Computed values

layered hexagonal (held flat) ZnS with Ca on 25% of the cation sites, stress-free, one quasi-random Zn36Ca12S48 cell | PBEsol (remark: not checked against measurements) | lattice constant a: 4.140 Å | lattice constant c: 5.605 Å
cubic cobalt aluminide (space group Pm-3m, no. 221), at a constant hydrostatic pressure of 8 GPa | PBEsol | lattice constant a: 2.788 Å [measured: CoAl (CsCl type, Pm-3m) at ambient pressure: a = 2.855 Å]
rocksalt-structured ZnO with 16.7% of its cation sites taken by Li and 16.7% by Ga, stress-free, Zn32Li8Ga8O48 SQS supercell, one configuration | r2SCAN+rVV10 (remark: not checked against measurements) | lattice constant a: 4.213 Å
Hf0.5Zr0.5O2:Tb (Pca2₁, 18.8% cation-site substitution, 4.69% of O sites vacant for charge balance), stress-free, Hf13Zr13Tb6O61 SQS supercell, one configuration | r2SCAN+rVV10 (remark: not checked against measurements; the polar phase is strongly distorted; a more distorted form of the stress-free polar phase is lower) | lattice constant a: 5.246 Å | lattice constant b: 5.136 Å | lattice constant c: 5.144 Å
cation-anion co-doped bulk Al0.67Sc0.33N in the graphite-like hexagonal phase (sheets held planar, Zn replacing 4.17% of cations and O replacing 4.17% of anions), stress-free, Al30Sc16Zn2N46O2 SQS supercell, one configuration | r2SCAN+rVV10 (remark: not checked against measurements) | lattice constant a: 3.427 Å | lattice constant c: 4.313 Å
cubic aluminum nitride (space group F-43m, no. 216) | PBEsol | lattice constant a: 4.379 Å [measured: a = 4.38 Å (zincblende, metastable polytype)]
perovskite BaZrO3 with 1 Sc and 1 Ta both substituting for Zr per 8 formula units, most favorable arrangement found, cell and ions relaxed, space group P2/m, referred to pseudo-cubic axes a ≤ b ≤ c | PBEsol (remark: not checked against measurements; its symmetry isn't settled) | lattice constant a: 4.152 Å | lattice constant b: 4.161 Å | lattice constant c: 4.166 Å | volume per formula unit: 71.97 Å³ | mean bond angle at the anions that join octahedra: 174.6 degrees
Ca-Si co-doped h-BN-like AlN (16.7% Ca, 16.7% Si of cation sites), constrained to be planar, film constrained in plane to the (0001) net of the wurtzite phase, equibiaxial strain +1%, alloy modeled by one Al32Ca8Si8N48 SQS | LDA (remark: not checked against measurements) | lattice constant a: 3.193 Å | lattice constant c: 4.481 Å
tetragonal niobium trialuminide (space group I4/mmm, no. 139), D022, at a fixed pressure of −2 GPa (hydrostatic tension) | RPBE | lattice constant a: 3.896 Å | lattice constant c: 8.732 Å
zinc blende ZnO with Y on 8.33% of the cation sites and compensating vacancies on 4.17% of the cation sites, stress-free, one quasi-random Zn42Y4O48 cell | r2SCAN+rVV10 (remark: not checked against measurements) | lattice constant a: 4.543 Å
zinc blende ZnO with Li on 25% of the cation sites and In on 25% of the cation sites, stress-free, one quasi-random Zn24Li12In12O48 cell | r2SCAN+rVV10 (remark: not checked against measurements) | lattice constant a: 4.604 Å
layered perovskite Sr5Ti4O13 (Ruddlesden-Popper) with 2 La in place of Sr and 2 Al in place of Ti for every 2 formula units, lowest-energy configuration found, zero stress, SG P-1, ideal RP-cell axes a ≤ b | r2SCAN+rVV10 (remark: not checked against measurements; its symmetry isn't settled) | lattice constant a: 3.863 Å | lattice constant b: 3.863 Å | lattice constant c: 35.697 Å | volume per formula unit: 266.41 Å³ | mean bond angle at the anions that join octahedra: 175.6 degrees